Computed values

When the etch step (*Ge)2(*SiH)SiF + HF(g) → (*Ge)(*SiH)SiF2 + *GeH (HF breaking the Si-Ge back bond; Ge in place of two of the site's Si neighbours) on silicon (100)-(2×1) with a single hydrogen on each dimer atom (1.18 nm² surface cell) is calculated with r2SCAN+rVV10 (remark: not checked against measurements), the adsorption energy of the reactant in the initial state, negative when bound is -0.37 eV and the reaction energy with the separated reactants as the zero of energy is -0.76 eV.